Computed values

C20H10Cl8O4 [P-1, triclinic] | rVV10 (remark: without LO-TO splitting) | highest phonon wavenumber at q = 0 (without LO–TO splitting): 3138 1/cm
YAgO3 [R-3c, rhombohedral] | PBEsol (remark: without LO-TO splitting) | highest phonon wavenumber at q = 0 (without LO–TO splitting): 588 1/cm
Sr2UMnO6 [Fm-3m, cubic] | PBEsol (remark: without LO-TO splitting) | highest phonon wavenumber at q = 0 (without LO–TO splitting): 569 1/cm
Gd4Fe3CoSi4 [I-42m, tetragonal] | PET-OMat-S (machine-learned potential) (remark: without LO-TO splitting) | highest phonon wavenumber at q = 0 (without LO–TO splitting): 382 1/cm